Simulation summary

Calculations on orthorhombic intermetallic MnAu₁₄In (Amm2) with r2SCAN meta-GGA yield a calculated Eg^SOC of 0.00 eV.

With r2SCAN meta-GGA, we obtain for monoclinic rubidium vanadium oxide RbV₃O₈ (P2₁/m) an E_form of -2.5 eV per atom.

Calculations on monoclinic silver lead chloride Ag₄PbCl₆ (Cm) with r²SCAN+rVV10 yield an average volume per atom of 23 Å3/atom.

Calculations on trigonal sodium thallium tin bromide NaTlSnBr₆ (P3̄1c) with r²SCAN+rVV10 yield an E_form of -1.0 eV per atom.

Calculations on orthorhombic intermetallic LaPtAgAl₅ (Imm2) with r2SCAN meta-GGA yield an average atomic basin volume of lanthanum from Bader analysis of 22.9 Å3, an average atomic basin volume of platinum from Bader analysis of 37.4 Å3, an average atomic basin volume of silver from Bader analysis of 30.2 Å3 and an average atomic basin volume of aluminum from Bader analysis of 12.3 Å3.

Calculations on Heusler Co₂FeSi with r2SCAN meta-GGA yield an average Co Bader charge of -0.27 e, an average Fe Bader charge of 0.48 e and an average Si Bader charge of 0.06 e.

With r2SCAN meta-GGA, we obtain for tetragonal intermetallic Ti₃CrPd₁₂ (P4/mmm) an average volume per atom of 15 Å3/atom.

Calculations on orthorhombic intermetallic V₆ZnAl₅ (Immm) with r2SCAN meta-GGA yield a Zn–Al nearest-neighbor distance of 2.64 Å and a V–Al nearest-neighbor distance of 2.65 Å.